First-principles data

[HISS] Ga vacancy near the interface of Al2O3 on GaN(0001), 3.4 Å into the GaN from interface 1, the Ga face, (0001), of GaN against Al2O3, at a site bonded to 4 N (remark: one site in one model; shallow levels aren't counted; the defect moves or rebonds away from this site; includes a wider rearrangement of the stack): equilibrium charge state with EF = E_VBM of GaN = 4 e, stable charge state for the Fermi level at the GaN conduction band minimum = -3 e
[HISS] missing N atom near the interface of a SiO2 film on GaN(1-100), 1.8 Å into the GaN from interface 2, at a site bonded to 4 Ga (remark: one site in one model; shallow levels aren't counted; the defect moves or rebonds away from this site; a charge may be bound only by the small cell): equilibrium charge state with EF = E_VBM of GaN = 2 e, stable charge state for the Fermi level at the GaN conduction band minimum = 1 e